Computed values

| compound | space group | theory | average Bader volume of Zn [Å3] | average Bader volume of Al [Å3] |
|---|---|---|---|---|
| Al1 Zn3 | P4/mmm | r²SCAN | 15.1 | 13.9 |